Y₄CSeS₂ (#10) by PET-MAD-S 1.6 (machine-learned potential) → bulk modulus K 85 GPa
CaNiCuSi₂ (#119) by DFT (LDA) → electronic density of states near the Fermi level (within about 0.2 eV) 0.483 states/eV per atom
antiperovskite La₃InO (#221) by DFT-HSE06 → Poisson's ratio (Voigt–Reuss–Hill average) 0.249, polycrystalline longitudinal sound velocity 4.285 km s⁻¹, polycrystalline shear wave velocity 2.477 km s⁻¹, Debye characteristic temperature from elastic data 275.7 K
LaYPd2 (Amm2) by DFT-PBEsol → Poisson's ratio (Voigt–Reuss–Hill average) 0.359, polycrystalline longitudinal sound velocity 3.843 km s⁻¹, polycrystalline shear wave velocity 1.801 km s⁻¹, Debye characteristic temperature from elastic data 212.2 K
Li2CuBi (Cmcm) by DFT-r2SCAN → formation enthalpy -0.31 eV atom⁻¹
Ba2Ag6SnPb (Amm2) by DFT-PBEsol → polycrystalline shear wave velocity 1.237 km s⁻¹, Debye characteristic temperature from elastic data 141.8 K
delafossite AgAlO₂ (#166), biaxial ε∥ = +2.4%, (10-10) plane by TM → strain energy 15.38 meV atom⁻¹, ⟨σ∥⟩ (tension positive) 9.103 GPa
MgZn₂O₃ (#119), biaxial ε∥ = +1%, (001) plane by PET-OMat-S (machine-learned potential) → V/N 12.4 Å³ per atom
Ni3Sb (P63/mmc) by optPBE-vdW → computed bandgap energy 0.00 eV
TiRu₇ (#187) by DFT-PBEsol (remark: without LO-TO splitting) → highest phonon wavenumber at q = 0 (without LO–TO splitting) 268 cm^-1
Rb₃Br₂Cl (#63) by SevenNet-l3i5 (machine-learned potential) → frequency of the lowest Γ-point optical mode (negative values denote imaginary frequencies) 42.13 cm^-1
MgSn₅Te₆ (#12) by mTASK → computed bandgap energy 0.62 eV
ordered Sn₀.₇₅Ge₀.₂₅O₂ (#115), biaxial ε∥ = +2%, (110) plane by DD-PBE0 → computed bandgap energy 3.40 eV
In₆Te₃SeS₂ (#1) by HSE06+D3(BJ) → formation enthalpy -0.50 eV atom⁻¹
diamond-cubic Ge (Fd-3m), at 3 GPa by DFT-PBEsol → computed direct gap Eg,dir 0.266 eV
ordered Sn₀.₇₅Si₀.₂₅O₂ (#12) by DFT-PBEsol → computed direct gap Eg,dir 1.311 eV
Ga₃Al₂BN₆ (#156) by DFT (LDA) → hole effective mass (harmonic mean over directions) 0.676 m_0
Ce2FeCo3P4 (C222) by MACE-MPA-0 (machine-learned potential) → polycrystalline shear wave velocity 2.979 km s⁻¹, Debye characteristic temperature from elastic data 406.4 K
SrAg₅ (#216) by DFT-r2SCAN → D_calc 8.316 g/cm3, ⟨dNN⟩ 2.958 Å, unit cell dimension a 7.941 Å, ⟨dNN⟩ (Sr site, 16-fold coordination) 3.330 Å; vs measured: SrAg5 (hexagonal, P6/mmm): density 8.16 g/cm³
La2CaTiO6 (R-3) by HSE12s → computed direct gap Eg,dir 5.423 eV
wurtzite ZnO (#186) by DD-r²SCANH → computed bandgap energy 3.28 eV; vs measured: band gap 3.4 eV (298 K)
KRhTe2 (R-3m) by PET-MAD-S 1.6 (machine-learned potential) → Hill-averaged shear modulus GH 22.11 GPa, E_Hill 56.17 GPa, stiffness matrix element C11 89.15 GPa, stiffness matrix element C12 25.35 GPa, stiffness matrix element C13 24.71 GPa, stiffness matrix element C33 51.16 GPa
PbGe (#44) by DFT-r2SCAN → formation enthalpy 0.19 eV atom⁻¹
Pt₄AlGe₃ (#6) by DFT-PBEsol (remark: doubtful: the cell and its end members may not have kept one structure) → ΔE_mix vs. Pnma PtGe and Pnma PtAl -23.57 meV atom⁻¹